When a single Zr adatom at a B step (with a triangular microfacet) of Al(111) is calculated with r2SCAN+rVV10 (remark: the adatom is metastable, as it's lower once it enters or rearranges the surface), the distance to the nearest Al atom at the step's foot is 2.71 Å and the unsigned Hirshfeld atomic spin moment at the foot of the step is 0.00 μ_B.